| formula | space group | functional | result |
|---|---|---|---|
| intermetallic NbPdZn | Cmcm | DFT-r2SCAN | elastic constant (C44) 45.2 GPa; elastic constant (C55) 88.5 GPa; elastic constant (C66) 97.4 GPa |
| Sc4CS3 | I4/mmm | DFT-r2SCAN | elastic constant (C11) 268 GPa; elastic constant (C12) 40.4 GPa; elastic constant (C13) 41.6 GPa; elastic constant (C33) 220 GPa; elastic constant (C44) 65.5 GPa; elastic constant (C66) 70.2 GPa |
| indium sesquitelluride | C2/m | r2SCAN+rVV10 | elastic constant (C44) 0.9 GPa; elastic constant (C55) 5.0 GPa; elastic constant (C66) 6.6 GPa; elastic constant (C15) 1.5 GPa; elastic constant (C25) 1.5 GPa; elastic constant (C35) -2.1 GPa |
| In4 S4 Si1 | Cc | r2SCAN+rVV10 | elastic constant (C46) 4.2 GPa |
| Y2AgIn3 | P3m1 | DFT-r2SCAN | elastic constant (C11) 131 GPa; elastic constant (C12) 58.2 GPa; elastic constant (C13) 35.0 GPa; elastic constant (C33) 100 GPa; elastic constant (C44) 50.6 GPa; elastic constant (C14) 2.8 GPa |
| intermetallic La2Ir2Al | Immm | DFT-r2SCAN | elastic constant (C11) 163 GPa; elastic constant (C12) 64.8 GPa; elastic constant (C13) 104 GPa; elastic constant (C22) 167 GPa; elastic constant (C23) 68.0 GPa; elastic constant (C33) 137 GPa |
| BaSrCaAu2 | C2/m | DFT-r2SCAN | elastic constant (C46) -0.4 GPa |
| Nb3Se2 | I4/mmm | r2SCAN+rVV10 | elastic constant (C11) 291 GPa; elastic constant (C12) 89.6 GPa; elastic constant (C13) 17.6 GPa; elastic constant (C33) 63.0 GPa; elastic constant (C44) 16.4 GPa; elastic constant (C66) 107 GPa |
| intermetallic BaCa8 | I4/mmm | DFT-r2SCAN | elastic constant (C11) 31.5 GPa; elastic constant (C12) 2.6 GPa; elastic constant (C13) 13.5 GPa; elastic constant (C33) 21.2 GPa; elastic constant (C44) 14.2 GPa; elastic constant (C66) 3.7 GPa |
| calcium zirconium nitride CaZr5N6 | C2/m | DFT-r2SCAN | elastic constant (C11) 448 GPa; elastic constant (C12) 119 GPa; elastic constant (C13) 137 GPa; elastic constant (C22) 457 GPa; elastic constant (C23) 140 GPa; elastic constant (C33) 430 GPa |
| F3 O3 V2 | P1 | r2SCAN+U | elastic constant (C11) 87.8 GPa; elastic constant (C12) -32.7 GPa; elastic constant (C13) 22.9 GPa; elastic constant (C22) 85.7 GPa; elastic constant (C23) 30.6 GPa; elastic constant (C33) 146 GPa |
| C6H20Br2N2O2 | P-1 | r2SCAN+rVV10 | elastic constant (C24) 1.1 GPa; elastic constant (C25) -3.2 GPa; elastic constant (C26) 3.3 GPa; elastic constant (C34) 0.0 GPa; elastic constant (C35) 4.0 GPa; elastic constant (C36) -0.8 GPa |